r²SCAN+rVV10 with HSE06 band edges predicts that a Nb-for-As substitution in monoclinic As2Se3 (on the 4e site with 3 Se neighbours at a mean 2.43 Å) (remark: less sure for a partly filled d or f shell; a charge may not be stable) has a (0/−1) thermodynamic transition level above the valence band edge of 1.26 eV, a (0/−1) thermodynamic transition level below the conduction band edge of 0.73 eV, a (−1/−2) thermodynamic transition level above the valence band edge of 1.48 eV and a (−1/−2) thermodynamic transition level below the conduction band edge of 0.51 eV.
r²SCAN gives a complex of a Mg-for-Si substitution and a Hf-for-Si substitution in β-Si3N4 in #176 (net spin 0 μB at charge 0 and 1 μB at charge -1) (remark: this method missed its lab check) a (0/−1) thermodynamic transition level above the valence band edge of 0.02 eV and a (0/−1) thermodynamic transition level below the conduction band edge of 4.97 eV.
HSE06 gives Mg on Si's site next to Mg on Si's site in 4H-SiC in P63mc (in its lowest form at each charge) (remark: the spin is unsure; not checked against measurements) a (+1/0) thermodynamic transition level above the valence band edge of 0.35 eV, a shift per unit pressure of the (+1/0) defect level measured from the valence band edge, ET − EV of 0 meV/GPa and a linear pressure coefficient of E_CBM − ε(+1/0) of 3 meV/GPa.
r²SCAN gives a complex of a H interstitial and a Sn-for-Hf substitution in m-HfO2 (net spin 0 μB at charge +1 and 1 μB at charge 0) (remark: one charge is never the lowest (negative U); this method missed its lab check) a (+1/0) thermodynamic transition level above the valence band edge of 3.70 eV and a (+1/0) thermodynamic transition level below the conduction band edge of 0.89 eV.
G0W0 from r²SCAN + r²SCAN+rVV10 relaxation energies gives a P-for-Mg substitution in ordered Mg0.75Cd0.25Te in #215 (an ordered alloy) (remark: spin-orbit coupling matters here, and is left out; the host's gap may be too narrow; not converged with the cell's size; not checked against measurements) a (+1/0) thermodynamic transition level above the valence band edge of 1.91 eV and a (0/−1) thermodynamic transition level above the valence band edge of 2.28 eV.
HSE06 gives a Pt-for-Zn substitution in wurtzite ZnO (in its lowest form at each charge) (remark: the spin is unsure; not checked against measurements) a (+2/+1) thermodynamic transition level above the valence band edge of 0.73 eV, a shift per unit pressure of the (+2/+1) defect level measured from the valence band edge, ET − EV of -25 meV/GPa and a linear pressure coefficient of E_CBM − ε(+2/+1) of 41 meV/GPa.
r²SCAN with HSE06 band edges gives a Ru-for-Zr substitution in Pb2ZrTiO6 (lead zirconium titanium oxide) in #160 (remark: less sure for a partly filled d or f shell; a charge may not be stable; the host's gap is unsure) a (0/−1) thermodynamic transition level above the valence band edge of 2.17 eV, a (0/−1) thermodynamic transition level below the conduction band edge of 1.71 eV, a (−1/−2) thermodynamic transition level above the valence band edge of 2.38 eV and a (−1/−2) thermodynamic transition level below the conduction band edge of 1.50 eV.
HSE06 predicts that a Fe-for-Al substitution in rhombohedral LaAlO3 (net spin 5 μB at charge 0 and 4 μB at charge -1) has a (0/−1) thermodynamic transition level above the valence band edge of 3.68 eV and a (0/−1) thermodynamic transition level below the conduction band edge of 1.79 eV.
r²SCAN predicts that an extra Ni atom in silicon-rich hydrogenated amorphous silicon nitride (SiN:H) with 13% H (mean over cells' lowest sites) (remark: not checked against measurements; the glass is a bond-switching model; charge or spin leaves the guest in some cells) has a (0/−1) thermodynamic transition level above the valence band edge of 1.89 eV.
DD-RSH-CAM predicts that a Cu interstitial in rutile GeO2 (remark: a lower state may be missing; less sure for a partly filled d or f shell; the host's gap may be too wide; this method missed its lab check) has a (+3/+2) thermodynamic transition level above the valence band edge of 0.66 eV, a (+3/+2) thermodynamic transition level below the conduction band edge of 4.54 eV, a (+2/+1) thermodynamic transition level above the valence band edge of 4.51 eV and a (+2/+1) thermodynamic transition level below the conduction band edge of 0.69 eV.
HSE06 predicts that a complex of a H interstitial and a C-for-O substitution in bixbyite In2O3 in #206 (net spin 0 μB at charge +3 and 1 μB at charge +2, in a metastable form at charge +3) (remark: it has rearranged away from the named sites; one charge is never the lowest (negative U)) has a (+3/+2) thermodynamic transition level above the valence band edge of 1.34 eV and a (+3/+2) thermodynamic transition level below the conduction band edge of 1.27 eV.
r²SCAN with HSE06 band edges gives a K interstitial in ordered Hf0.5Zr0.5O2 in #2 (an ordered alloy) (remark: a lower state may be missing; the host's gap may be too narrow; the carriers probably lie mostly on the host's atoms) a (+1/0) thermodynamic transition level above the valence band edge of 4.68 eV and a (+1/0) thermodynamic transition level below the conduction band edge of 0.69 eV.
HSE06 predicts that a Sc-for-Mo substitution in 3R-MoS2 (remark: less sure for a partly filled d or f shell; a charge may not be stable; not checked against measurements) has a (−2/−3) thermodynamic transition level above the valence band edge of 1.21 eV and a (−2/−3) thermodynamic transition level below the conduction band edge of 0.09 eV.
r²SCAN with HSE06 band edges predicts that Ag on Ta's site in Ta3N5 in Cmcm (on the 8f site with 6 N neighbours at a mean 2.09 Å) (remark: less sure for a partly filled d or f shell) has a (+4/+2) thermodynamic transition level above the valence band edge of 0.31 eV, a (+4/+2) thermodynamic transition level below the conduction band edge of 1.96 eV, a (+2/−2) thermodynamic transition level above the valence band edge of 1.34 eV and a (+2/−2) thermodynamic transition level below the conduction band edge of 0.93 eV.
HSE06 predicts that C on N's site in Si2N2O in Cmc21 (net spin 1 μB at charge 0 and 0 μB at charge -1) has a (0/−1) thermodynamic transition level above the valence band edge of 2.66 eV and a (0/−1) thermodynamic transition level below the conduction band edge of 3.93 eV.
r²SCAN with HSE06 band edges predicts that H on As's site in Al8SbAs7 in F-43m (an ordered alloy, on the 24g site with 4 Al neighbours at a mean 2.47 Å) (remark: a charge may not be stable) has a (0/−1) thermodynamic transition level above the valence band edge of 1.54 eV and a (0/−1) thermodynamic transition level below the conduction band edge of 0.11 eV.